At the DFT (PBE) level, Sc2BiTiO6 in R3, rhombohedral shows a total magnetic moment per atom of 0.09 μB per atom.

At the DFT (PBEsol) level, PdCoFe2 in Amm2, orthorhombic (cell parameters taken from Fe2CoNi) shows a total magnetic moment per atom of 1.82 μB per atom.

At the DFT (PBE) level, Fe6ZrGe6 in P6/mmm, hexagonal shows a total magnetic moment per atom of 0.86 μB per atom.

At the RPBE level, a 2D form of SnVSe3S (under an in-plane biaxial strain of -0.8%) shows a total magnetic moment per atom of 0.16 μB per atom.

According to SCAN, HfV3O8 in C2/m has a total magnetic moment per atom of 0.25 μB per atom.

At the DFT (LDA) level, MnTe in P63/mmc, hexagonal (under uniaxial strain of -2% in the [11-20] direction) (remark: not the ground state) shows a total magnetic moment per atom of 1.68 μB per atom.

According to DFT (r2SCAN), HgNi4Mn2Ge in R-3m, rhombohedral has a total magnetic moment per atom of 1.18 μB per atom.

According to DFT (PBE), VPtTe4 in P2/m (-3% biaxial strain in the (001) plane) has a total magnetic moment per atom of 0.29 μB per atom.

At the DFT (r2SCAN) level, LaPrCl6 in P-6 (+2.4% biaxial strain in the (0001) plane, other dimensions held) shows a total magnetic moment per atom of 0.25 μB per atom.

At the DFT (PBE) level, Rb2AgCrF6 in Fm-3m (-1% uniaxial strain along [110]) shows a total magnetic moment per atom of 0.30 μB per atom.

According to DFT (PBEsol), a 2D form of MnCdCl4 (under an in-plane biaxial strain of +1.2%) has a total magnetic moment per atom of 0.83 μB per atom.

At the rev-vdW-DF2 level, NiBNP in P-6m2, hexagonal (cell parameters taken from FeBNP) shows a total magnetic moment per atom of 0.00 μB per atom.